## tetragonal Ru1 Zn5 Zr1 (P4/mmm, No. 123)
r2SCAN results
electronic density of states near the Fermi level (within about 0.2 eV): 0.621 states/eV per atom

## tetragonal Au4 In1 Sb1 Sn2 (I4/mmm, No. 139)
rVV10 results
electronic density of states near the Fermi level (within about 0.2 eV): 0.456 states/eV per atom

## cubic Ge1 Os3 (Pm-3m, No. 221)
PBEsol results
electronic density of states near the Fermi level (within about 0.2 eV): 1.656 states/eV per atom
average vF: 2.952 10⁵ m/s
spin polarization near the Fermi level: 1.21 %
maximum atom-resolved spin moment: 0.193 μ_B

## Zr2Ir2Al3Ga (Cm)
mBEEF results
electronic density of states near the Fermi level (within about 0.2 eV): 0.460 states/eV per atom

## tetragonal S1 Sb1 U1 (I4/mmm, No. 139)
HSE06 results
electronic density of states near the Fermi level (within about 0.2 eV): 0.572 states/eV per atom
spin polarization near the Fermi level: 53.08 %
maximum atom-resolved spin moment: 2.224 μ_B

## tetragonal Al1 Co2 Cu2 Ga1 Ti2 (P-4m2, No. 115)
LDA results
electronic density of states near the Fermi level (within about 0.2 eV): 0.900 states/eV per atom

## monoclinic Pt1 S4 Se2 Ta2 (C2/m, No. 12), at p = 6 GPa
r2SCAN+D3(BJ) results
electronic density of states near the Fermi level (within about 0.2 eV): 0.144 states/eV per atom

## rhombohedral Ga1 Hf2 N1 (R-3m, No. 166), uniaxially strained by -1.5% along [11-20], zero transverse strain
r2SCAN results
electronic density of states near the Fermi level (within about 0.2 eV): 0.331 states/eV per atom
average vF: 5.701 10⁵ m/s
ΔE vs. the undeformed cell: 3.646 meV atom⁻¹
σ_uniaxial (tensile > 0): -5.035 GPa

## In2O2Te (I4/mmm), on the lattice of Bi2O2Te
r2SCAN results
electronic density of states near the Fermi level (within about 0.2 eV): 0.392 states/eV per atom
C11: 84.34 GPa
C12: 63.36 GPa
C13: 4.47 GPa
C33: 35.26 GPa
C44: -53.59 GPa

## rhombohedral MnSe2 (manganese diselenide) (R-3m, No. 166)
LDA results
electronic density of states near the Fermi level (within about 0.2 eV): 0.626 states/eV per atom
spin polarization near the Fermi level: -27.37 %
maximum atom-resolved spin moment: 2.777 μ_B
observed: MnSe2 (pyrite, Pa-3): ordered moment 5 μB (for Mn)

## tetragonal Al3 Co2 Mn1 (P4/mmm, No. 123)
HSE06 results
electronic density of states near the Fermi level (within about 0.2 eV): 0.200 states/eV per atom
spin polarization near the Fermi level: 3.06 %
maximum atom-resolved spin moment: 4.200 μ_B

## cubic Co1 Ru2 Sb1 (Fm-3m, No. 225)
PBEsol results
electronic density of states near the Fermi level (within about 0.2 eV): 1.057 states/eV per atom
average vF: 2.114 10⁵ m/s
spin polarization near the Fermi level: -39.41 %
maximum atom-resolved spin moment: 1.780 μ_B
magnetocrystalline anisotropy energy (positive for an easy axis): 0.000 meV atom⁻¹
magnetocrystalline anisotropy energy density (positive for an easy axis): 0.000 MJ/m³

## orthorhombic Ba1 Ga2 Zn1 (Cmcm, No. 63)
r2SCAN results
electronic density of states near the Fermi level (within about 0.2 eV): 0.302 states/eV per atom
Hill shear modulus: 20.78 GPa
VRH-averaged elastic modulus E: 53.87 GPa
Voigt-Reuss-Hill Poisson ratio ν_VRH: 0.296
longitudinal wave speed cL in a polycrystal: 3.494 km s⁻¹
shear sound speed (polycrystalline): 1.880 km s⁻¹

## rutile tantalum dioxide
MS2 results
electronic density of states near the Fermi level (within about 0.2 eV): 0.394 states/eV per atom

## YHfFe2CGe2 (Cm)
PBEsol results
electronic density of states near the Fermi level (within about 0.2 eV): 0.505 states/eV per atom

## tetragonal Ga1 Ir2 Ti1 (I4/mmm, No. 139), uniaxially strained by -3% along [001], zero transverse strain
LDA results
electronic density of states near the Fermi level (within about 0.2 eV): 0.251 states/eV per atom
average vF: 6.884 10⁵ m/s